DFT results

Within r2SCAN with spin-orbit coupling, NaSrCd2GeBi [P2_1/m] is found to have an inversion energy by r2SCAN (negative if inverted) of -0.46 eV.

InAlTe2 [I4/mcm] was studied in r2SCAN with spin-orbit coupling, where its inversion energy by r2SCAN (negative if inverted) equals 1.05 eV.

Within r2SCAN with spin-orbit coupling, BiInTe2 [R-3m] is found to have an inversion energy by r2SCAN (negative if inverted) of 0.59 eV.

CaPb2SnTe4 [P4/mmm] was studied in r2SCAN with spin-orbit coupling, where its inversion energy by r2SCAN (negative if inverted) equals -0.41 eV.

Within r2SCAN with spin-orbit coupling, Ag2PbCdO4 [C2/m] is found to have an inversion energy by r2SCAN (negative if inverted) of 0.24 eV.

NaCdBi [Pnma] was studied in r2SCAN with spin-orbit coupling, where its inversion energy by r2SCAN (negative if inverted) equals -0.95 eV.